We ran B3LYP-D4/C-PCM with 12 explicit outer waters on [TeF3(OH)2]⁻ in aqueous solution (square-pyramidal geometry, spin singlet) and found that its mean bond length ⟨Te–F⟩ is 2.149 Å, its mean bond length ⟨Te–OH⟩ is 1.965 Å, its number of H-bonds donated to outer-shell waters is 2 and its number of H-bonds accepted from outer-shell waters is 7.